DFT results

r2SCAN run on bcc W(110) after random deposition of 7.9 O atoms/nm² and subsequent annealing, sample-averaged (N = 2), 114 Å² surface area per cell finished: d_W-O (mean, added atom–substrate bonds) = 2.06 Å